Simulation summary

r2SCAN run on monoclinic Bi2Cd3OF10 (Pm, no. 6) finished: r2SCAN high-frequency relative permittivity = 3.23